a Si vacancy with added 2 H near the interface of SiO2 on the polar faces of 4H-SiC (3.2 Å into the 4H-SiC from interface 1, the Si face, (0001), of 4H-SiC against SiO2) was studied in r2SCAN (remark: one site in one model; the same calculation in HSE06 missed its lab check), where its thermodynamic transition level ε(-1/-2) relative to the 4H-SiC valence band maximum equals 1.68 eV.